First-principles data

DFT (PBE) predicts that Sr2CaMoO6 (space group Fm-3m) (at 4.5 GPa) has a lowest optical phonon at the zone centre (negative if imaginary) of -191.0 cm⁻¹.

DFT (PBEsol) predicts that CuAlC2O6 (space group R-3) has a lowest optical phonon at the zone centre (negative if imaginary) of 96.21 cm⁻¹.

DFT (PBEsol) gives ZnTeO4 (space group F-43m) a lowest optical phonon at the zone centre (negative if imaginary) of -118.3 cm⁻¹, a mean electronic relative permittivity of 2.847, a long-wavelength refractive index (mean over directions) of 1.687 and a birefringence (extraordinary less ordinary index) of 0.000.

PET-OMAD-S (machine-learned potential) predicts that LaSr4 (space group R-3m) has a lowest optical phonon at the zone centre (negative if imaginary) of 23.13 cm⁻¹.

optB88-vdW gives TaNbAs2 (space group Imm2) a lowest optical phonon at the zone centre (negative if imaginary) of 126.3 cm⁻¹.

DFT (PBE) predicts that Sr2GaTaO6 (space group I4/m) (-0.5% biaxial strain in the (001) plane) has a lowest optical phonon at the zone centre (negative if imaginary) of 25.68 cm⁻¹, a mean electronic relative permittivity of 4.521, a long-wavelength refractive index (mean over directions) of 2.126 and a birefringence (extraordinary less ordinary index) of 0.015.

DFT (PBE) predicts that Li4OS (space group P-43m) has a lowest optical phonon at the zone centre (negative if imaginary) of 63.11 cm⁻¹.

MACE-MPA-0 (machine-learned potential) predicts that Li4PbN2 (space group I4_1/amd) has a lowest optical phonon at the zone centre (negative if imaginary) of -81.66 cm⁻¹.

DFT (PBE) gives Ti3WSi4 (space group Pmmm) a lowest optical phonon at the zone centre (negative if imaginary) of 46.95 cm⁻¹.

PET-OMAD-S (machine-learned potential) predicts that B5P3Sb2 (space group R3m) has a lowest optical phonon at the zone centre (negative if imaginary) of 69.59 cm⁻¹.

DFT (PBEsol) gives YScInN3 (space group I4mm) (-1% biaxial strain in the (100) plane) a lowest optical phonon at the zone centre (negative if imaginary) of 95.69 cm⁻¹.

PET-OMat-S (machine-learned potential) predicts that Ni2Pd4Ge2Si (space group Pm) has a lowest optical phonon at the zone centre (negative if imaginary) of 73.93 cm⁻¹.

MACE-MPA-0 (machine-learned potential) predicts that Ca2HfSnO6 (space group I4/m) has a lowest optical phonon at the zone centre (negative if imaginary) of -161.1 cm⁻¹.

PET-OMat-S (machine-learned potential) predicts that Sn2LiAg3H4 (space group C2) has a lowest optical phonon at the zone centre (negative if imaginary) of -320.0 cm⁻¹.

PET-OMAD-S (machine-learned potential) predicts that CaPtZnGa (space group R3m) has a lowest optical phonon at the zone centre (negative if imaginary) of 85.43 cm⁻¹.

PBE+D3(BJ) gives InGaS2 (space group P-3m1) (-1.5% biaxial strain in the (0001) plane) a lowest optical phonon at the zone centre (negative if imaginary) of 22.75 cm⁻¹, a mean electronic relative permittivity of 6.793 and a long-wavelength refractive index (mean over directions) of 2.606.

DFT (r2SCAN) predicts that β-tin Si (space group I4_1/amd) (-1.2% uniaxial strain along [110]) has a lowest optical phonon at the zone centre (negative if imaginary) of 135.4 cm⁻¹.

DFT (PBEsol) predicts that PbGe2SiO8 (space group Cmm2) has a lowest optical phonon at the zone centre (negative if imaginary) of 95.71 cm⁻¹.

DFT (PBEsol) predicts that CuAu-I ordered GaInAs2 (-1% biaxial strain in the (001) plane) has a lowest optical phonon at the zone centre (negative if imaginary) of 56.85 cm⁻¹.

DFT (PBE) gives CdZn2S3 (space group Imm2) (-0.5% biaxial strain in the (100) plane) a lowest optical phonon at the zone centre (negative if imaginary) of 61.69 cm⁻¹, a mean electronic relative permittivity of 6.040 and a long-wavelength refractive index (mean over directions) of 2.458.

DFT (r2SCAN) predicts that K2GaBO4 (space group F-43m) (at 5 GPa) has a lowest optical phonon at the zone centre (negative if imaginary) of -234.2 cm⁻¹.

PET-MAD-S 1.6 (machine-learned potential) predicts that K2AgSbS4 (space group Fddd) has a lowest optical phonon at the zone centre (negative if imaginary) of -28.18 cm⁻¹.

bond-order (force field) predicts that ZnCd3Te4 (space group P-43m) (-3.6% uniaxial strain along [110]) has a lowest optical phonon at the zone centre (negative if imaginary) of 68.76 cm⁻¹.

PET-OMat-S (machine-learned potential) gives InGaPSb (space group P3m1) a lowest optical phonon at the zone centre (negative if imaginary) of 43.53 cm⁻¹.

SevenNet-l3i5+D3(BJ) (machine-learned potential) gives Pb3HfTi2O9 (space group Cmmm) a lowest optical phonon at the zone centre (negative if imaginary) of -178.2 cm⁻¹.

DFT (PBEsol) gives rock-salt ZnO (-1% biaxial strain in the (001) plane) a lowest optical phonon at the zone centre (negative if imaginary) of 187.2 cm⁻¹.

PET-MAD-S 1.6 (machine-learned potential) gives LiPdIn2 (space group Fm-3m) a lowest optical phonon at the zone centre (negative if imaginary) of 114.9 cm⁻¹.

SevenNet-l3i5 (machine-learned potential) gives SrScIr4 (space group F-43m) a lowest optical phonon at the zone centre (negative if imaginary) of 78.30 cm⁻¹.

Vashishta (force field) gives SiO2 (space group P6222) (+1% uniaxial strain along [0001], other dimensions held) a lowest optical phonon at the zone centre (negative if imaginary) of -95.88 cm⁻¹.

MACE-MPA-0 (machine-learned potential) gives Hf2TaC2N (space group P-3m1) a lowest optical phonon at the zone centre (negative if imaginary) of 93.42 cm⁻¹.

DFT (PBE) predicts that BaHCl (space group P4/nmm) has a lowest optical phonon at the zone centre (negative if imaginary) of 74.60 cm⁻¹, a mean electronic relative permittivity of 3.564, a long-wavelength refractive index (mean over directions) of 1.888 and a birefringence (extraordinary less ordinary index) of -0.017.

GFN1-xTB (tight binding) predicts that TiO2 (space group Pnma) (remark: doubtful: it relaxed to a cell whose proportions differ from the given one's by over 8%) has a lowest optical phonon at the zone centre (negative if imaginary) of 17.03 cm⁻¹.